Computed values

We ran GGA-PBEsol on Fe-substituted Pbca Hf$_{0.5}$Zr$_{0.5}$O$_{2}$ (antipolar orthorhombic), Fe/(all cations) = 18.8%, compensating O vacancy site fraction = 4.69% (unstressed, disorder represented by a single Hf$_{13}$Zr$_{13}$Fe$_{6}$O$_{61}$ quasirandom cell) (remark: not checked against measurements) and found that its total energy relative to the ferroelectric orthorhombic phase (Pca21) is -8.7 meV per formula unit.
When tetragonal HfO$_{2}$ (P42/nmc) whose O sites are 6.25% vacant, uncompensated (relaxed lattice, Hf$_{32}$O$_{60}$ simulation cell) is calculated with GGA-PBEsol (remark: the same calculation in r2SCAN+rVV10 missed its lab check; the tetragonal cell is distorted, and is tetragonal only on average), the total energy relative to the ferroelectric orthorhombic phase (Pca21) is 52.1 meV per formula unit.
We ran r²SCAN on La+Ta co-substituted ZrO$_{2}$ with the tetragonal P42/nmc structure (cation-site fractions: 3.12% La, 3.12% Ta) (unstressed, disorder represented by a single Zr$_{30}$LaTaO$_{64}$ quasirandom cell) (remark: the same calculation in r2SCAN+rVV10 missed its lab check) and found that its total energy relative to the ferroelectric orthorhombic phase (Pca21) is 25.7 meV per formula unit.
We ran r2SCAN+rVV10 on Sc+Ta co-substituted HfO$_{2}$ with the tetragonal P42/nmc structure (cation-site fractions: 3.12% Sc, 3.12% Ta) (unstressed, disorder represented by a single Hf$_{30}$ScTaO$_{64}$ quasirandom cell) (remark: this method missed its lab check) and found that its total energy relative to the ferroelectric orthorhombic phase (Pca21) is 78.4 meV per formula unit.
When non-polar orthorhombic HfO$_{2}$ (space group Pbcn) co-doped with 3.12 cat.% Lu and 3.12 cat.% Ta (unstressed, disorder represented by a single Hf$_{30}$LuTaO$_{64}$ quasirandom cell) is calculated with LDA (remark: not checked against measurements), the total energy relative to the ferroelectric orthorhombic phase (Pca21) is 119.5 meV per formula unit.
When (Y, Sc)-codoped Hf$_{0.5}$Zr$_{0.5}$O$_{2}$ in the antipolar Pbca structure (3.12% and 3.12% cation substitution, respectively, with compensating vacancies at 1.56% of O sites) (unstressed, disorder represented by a single Hf$_{15}$Zr$_{15}$YScO$_{63}$ quasirandom cell) is calculated with LDA (remark: not checked against measurements), the total energy relative to the ferroelectric orthorhombic phase (Pca21) is -12.4 meV per formula unit.
When (Gd, Si)-codoped HfO$_{2}$ in the antipolar Pbca structure (6.25% and 3.12% cation substitution, respectively, with compensating vacancies at 1.56% of O sites) (unstressed, disorder represented by a single Hf$_{29}$Gd$_{2}$SiO$_{63}$ quasirandom cell) is calculated with r2SCAN+rVV10 (remark: not checked against measurements), the total energy relative to the ferroelectric orthorhombic phase (Pca21) is -11.4 meV per formula unit.
When Ga-doped m-Hf$_{0.5}$Zr$_{0.5}$O$_{2}$ (P21/c), 18.8 cat% Ga, with 4.69% compensating O vacancies (unstressed, disorder represented by a single Hf$_{13}$Zr$_{13}$Ga$_{6}$O$_{61}$ quasirandom cell) is calculated with r²SCAN (remark: not checked against measurements), the total energy relative to the ferroelectric orthorhombic phase (Pca21) is -77.8 meV per formula unit.
When antipolar orthorhombic (Pbca) HfO2 with Sr on 9.38% of the cation sites and compensating vacancies on 4.69% of the O sites (stress-free, one quasi-random Hf29Sr3O61 cell) is calculated with r²SCAN (remark: not checked against measurements; the polar phase is strongly distorted), the total energy relative to the ferroelectric orthorhombic phase (Pca21) is -57.3 meV per formula unit.
We ran r2SCAN+rVV10 on P21/c monoclinic ZrO$_{2}$ with cation-site Al (3.12%) and anion-site F (1.56%) (unstressed, disorder represented by a single Zr$_{31}$AlO$_{63}$F quasirandom cell) (remark: not checked against measurements) and found that its total energy relative to the ferroelectric orthorhombic phase (Pca21) is -31.8 meV per formula unit.
We ran r2SCAN+rVV10 on La+Mo co-substituted HfO$_{2}$ with the tetragonal P42/nmc structure (cation-site fractions: 12.5% La, 6.25% Mo) (unstressed, disorder represented by a single Hf$_{26}$La$_{4}$Mo$_{2}$O$_{64}$ quasirandom cell) (remark: this method missed its lab check; the tetragonal cell is distorted, and is tetragonal only on average) and found that its total energy relative to the ferroelectric orthorhombic phase (Pca21) is -17.1 meV per formula unit.
When non-polar orthorhombic (Pbcn) Hf0.5Zr0.5O2 with Sc on 12.5% of the cation sites and Nb on 12.5% of the cation sites (stress-free, one quasi-random Hf12Zr12Sc4Nb4O64 cell) is calculated with r²SCAN (remark: not checked against measurements), the total energy relative to the ferroelectric orthorhombic phase (Pca21) is 16.7 meV per formula unit.
When non-polar orthorhombic (Pbcn) HfO2 with Y on 6.25% of the cation sites, compensating vacancies on 1.56% of the O sites and uncompensated vacancies on 3.12% of the O sites (unstressed, disorder represented by a single Hf$_{30}$Y$_{2}$O$_{61}$ quasirandom cell) is calculated with GGA-PBEsol (remark: not checked against measurements; an electronic state is unsure), the total energy relative to the ferroelectric orthorhombic phase (Pca21) is 90.2 meV per formula unit.
When P42/nmc-phase HfO$_{2}$ with 6.25% Al and 6.25% Sc cation substitution, compensated by vacancies on 3.12% of the O sites (unstressed, disorder represented by a single Hf$_{28}$Al$_{2}$Sc$_{2}$O$_{62}$ quasirandom cell) is calculated with r2SCAN+rVV10 (remark: this method missed its lab check; the tetragonal cell is distorted, and is tetragonal only on average), the total energy relative to the ferroelectric orthorhombic phase (Pca21) is -21.9 meV per formula unit.
We ran r2SCAN+rVV10 on Yb-doped, O-deficient tetragonal Hf$_{0.5}$Zr$_{0.5}$O$_{2}$ (P42/nmc) with Yb on 12.5% of cation sites and compensating vacancies on 3.12% of O sites (unstressed, disorder represented by a single Hf$_{14}$Zr$_{14}$Yb$_{4}$O$_{62}$ quasirandom cell) (remark: this method missed its lab check) and found that its total energy relative to the ferroelectric orthorhombic phase (Pca21) is -14.0 meV per formula unit.
When Sn-doped monoclinic HfO$_{2}$ (P21/c) with 25% of cation sites substituted (unstressed, disorder represented by a single Hf$_{24}$Sn$_{8}$O$_{64}$ quasirandom cell) is calculated with r2SCAN+rVV10 (remark: not checked against measurements), the total energy relative to the ferroelectric orthorhombic phase (Pca21) is -33.2 meV per formula unit.